Computed values

crystal, symmetry, system, method, result
titanium nitride (TiN), Fm-3m, "randomly distributed substitutional Ta on Ti sites, 2.9 defects per 100 lattice sites, i.e. 6% of the Ti sublattice", PBEsol, typical Ta–Ta NN distance 4.49 Å; typical shortest Ta–Ti distance for each Ta atom 2.99 Å; typical shortest Ta–N distance for each Ta atom 2.12 Å; typical Ti–Ti NN distance 2.96 Å; typical shortest Ti–N distance for each Ti atom 2.10 Å; typical N–N NN distance 2.97 Å
RuAl, Pm-3m, "randomly placed Ta atoms on Al sites, 11.8 per 100 lattice sites, or 24% of the Al sites", PBEsol, typical Ta–Ta NN distance 3.12 Å; typical shortest Ta–Al distance for each Ta atom 2.97 Å; typical shortest Ta–Ru distance for each Ta atom 2.58 Å; typical Al–Al NN distance 2.97 Å; typical shortest Al–Ru distance for each Al atom 2.58 Å; typical Ru–Ru NN distance 2.97 Å